Computed values

ThCu5Sn in Pnma, #62, (102) slab by r2SCAN+rVV10 => surface formation energy 1.78 J/m²